## aluminum selenide AlSe (No. 186), free-standing 2D crystal, 4-layer
HSE06@PBE results
computed smallest direct gap: 3.086 eV